DFT results

non-crystalline Al₂O₃ on (001)-oriented In₂O₃ in the bixbyite structure, In atom (bonded to 5 O at 2.06 to 2.38 Å; 2.5 Å from the defect's centre; 0.9 Å into the bixbyite In2O3 from the interface) at an O vacancy (charge +2; 1.2 Å into the amorphous Al2O3 from the interface) in a stack | r2SCAN ΔSCF on HSE06 geometries (remark: atoms' shifts narrowly missed their lab check; one small model of the interface) | ΔBE (In 3d, same atom, with defect minus without): 1.01 eV
ClF3 adsorbed on α-quartz SiO2(0001) with 9.7 geminal silanols per nm², coverage 0.70 per nm², intact | RPBE-D3//r2SCAN+rVV10 (remark: the same calculation in r2SCAN+rVV10 missed its lab check) | adsorption energy, defined as E(adsorbate/surface) − E(surface) − E(free adsorbate): -0.34 eV
clean Ru(0001) surface, reaction AlMe2(OiPr) → AlMe(OiPr)* + Me* (AlMe2(OiPr) = isopropoxodimethylaluminium) at a full inhibitor layer of butanethiol (bound by BuSH → C4H9S* + ½ H2; 5.7 per nm²), 1.57 nm² cell, gas at 10 Pa | transition-state theory on r2SCAN+rVV10 (remark: not checked against measurements; an unconfirmed saddle; the inhibitors move aside, over an unknown barrier; with estimated vibrations) | log10 of the prefactor of the reaction from the adsorbed state in s⁻¹ at 250 °C: 11.0 | log10 of the rate constant from the adsorbed state in s⁻¹ at 250 °C: -9.5
e + TiOBr₂ → Br + TiOBr+ + 2e (dissociative ionization, gas phase) | PBE0-D3(BJ)//ωB97X-D3(BJ) (remark: not checked against measurements) | reaction threshold energy from thermochemistry at 0 K: 11.84 eV
Ta2N (P-31m), r2SCAN structure | PBEsol + Boltzmann transport with a constant mean free path (remark: not checked against measurements) | transverse orbital magnetoresistance ratio averaged over three axes for field times mean free path of 100 T nm: 0.47 % | transverse orbital magnetoresistance ratio averaged over three axes for field times mean free path of 1000 T nm: 23 % | longitudinal orbital MR ratio [ρ(B) − ρ(0)]/ρ(0) at Bℓ = 100 T nm, three-axis mean: 0.18 % | longitudinal orbital MR ratio [ρ(B) − ρ(0)]/ρ(0) at Bℓ = 1000 T nm, three-axis mean: 9.5 %
W (Im-3m) | TASK (remark: not checked against measurements) | G/A (ballistic) across (001): 0.862 ×10¹⁵ S/m² | G/A (ballistic) across (110): 0.779 ×10¹⁵ S/m² | G/A (ballistic) across (111): 0.820 ×10¹⁵ S/m² | mean ballistic G/A, averaged over all planes: 0.821 ×10¹⁵ S/m²
amorphous In-Ga-Zn oxide (In:Ga:Zn = 5:1:3), H atom (neighbours In at 1.78 Å (which has 5 O), Zn at 1.86 Å (4 O); nearest O at 2.48 and 2.55 Å) at interstitial H (charge -1; as H on metal; nearest metals In at 1.8 Å, Zn at 1.9 Å, In at 2.7 Å, Zn at 2.8 Å and Zn at 3.6 Å) | HSE06 on r2SCAN geometries (remark: such values missed their lab check, which had only other elements; a learned potential made the glass; usually not the lowest form at this charge) | C_Q(²H): 0.047 MHz | ηQ: 0.61
4H-SiC (P6₃mc), Si_C-v_C pair, 4H polytype, charge -1, spin 1/2, on the quasi-cubic site of C and the quasi-cubic site of C, about C1 symmetry, nucleus: C with 4 Si at 1.86 to 1.90 Å, 4.79 Å from the atom with the most spin | hybrid DFT (HSE06) | A_iso(¹³C): 12.2 MHz | axial component b of the carbon-13 hyperfine tensor (A∥ = a + 2b): 1.88 MHz | local spin population from Voronoi analysis: 0.018 electrons | atomic s spin population ρs (PAW sphere): 0.002 electrons | p contribution to the site's PAW-sphere spin magnetisation: 0.009 electrons